Computed values

* zircon-type ZrSiO4, substitutional aluminum on the silicon site, charge -1, atom: O with 1 Al at 1.73 Å and 2 Zr at 2.04 to 2.20 Å, 1.7 Å from the defect: r²SCAN ΔSCF (remark: such values missed their lab check) change in oxygen 1s binding energy from its perfect-crystal value -1.15 eV, initial-state component of the oxygen 1s XPS chemical shift, referenced to the defect-free host -0.97 eV, final-state contribution to the O 1s core-level shift relative to the perfect crystal -0.18 eV
* gas-phase reaction ZrI4 + H2O → ZrI3(OH) + HI: transition-state theory on PBE0-D3(BJ) (remark: not checked against measurements; the barrier from the reactants' complex may be much higher) log10 k_eff (s⁻¹) per molecule at 100 Pa co-reactant pressure and 200 °C 1.0, log10 k_eff (s⁻¹) per molecule at 100 Pa co-reactant pressure and 300 °C 1.5, log10 k_eff (s⁻¹) per molecule at 100 Pa co-reactant pressure and 400 °C 1.8
* gaseous BH2(NMe3), name: dihydrido(trimethylamine)boron: CCSD(T)//ωB97X-D3(BJ) (remark: not checked against measurements) vertical ionisation energy (VIE) 5.69 eV, adiabatic ionization energy 5.13 eV
* an O vacancy in amorphous In-Ga-Zn oxide (In:Ga:Zn = 1:1:4), 156-atom sample no. 4, Fermi level at the conduction band minimum, against ½O2: HSE06 (remark: a learned potential made the glass; not checked against measurements; corrected for the glass's own relaxation) formation energy E^f[X^q] of the lowest-energy site, q = +2 2.33 eV, formation energy E^f[X^q] of the lowest-energy site, q = 0 2.41 eV
* amorphous ternary oxide containing indium and zinc in a mole ratio of 5 to 1, In atom (neighbours O at 2.08, 2.16, 2.18, 2.19 and 2.33 Å; nearest metal Zn at 3.12 Å; 2.14 Å from the defect) at an O vacancy (charge +1; the missing O was bonded to 3 In; nearest metals In at 1.9 Å, In at 2.0 Å, In at 2.1 Å, In at 3.5 Å and In at 3.8 Å): LAK on r²SCAN geometries (remark: not checked against measurements; a learned potential made the glass; it may ionize in a larger cell; the isotropic part lacks core polarization; this form is never the stable one in HSE06) a_iso(¹¹⁵In) 459 MHz, smallest-magnitude eigenvalue of the In-115 hyperfine matrix 440 MHz, ¹¹⁵In A-tensor principal value (middle by absolute value) 442 MHz, principal value of A(¹¹⁵In) with the largest magnitude 494 MHz
* GaF3(s) (R-3c), etch reaction GaF3(s) + 3 HCl(g) → GaCl3(g) + 3 HF(g): HSE06-D3(BJ)//r²SCAN+rVV10 (remark: only r2SCAN+rVV10 has a lab check's verdict) overall ΔE per removed atom 1.19 eV
* elementary step Al(CH3CH(CH3)O)Cl* → CH3CH(CH3)O* + AlCl* on Al3Ti(110) (Al termination): rev-vdW-DF2 (remark: this method missed its lab check; the saddle has no imaginary mode on a rigid slab) forward activation barrier from the adsorbed reactant 0.72 eV
* non-crystalline Ga2O3, O atom (bonded to 3 Ga at 1.82 to 1.92 Å) (the higher in coupling of 2 such), melt-quench model no. 2, without defects: LAK on r²SCAN geometries (remark: such values missed their lab check; a learned potential made the glass) electric quadrupole coupling constant C_Q of the O-17 nucleus 4.80 MHz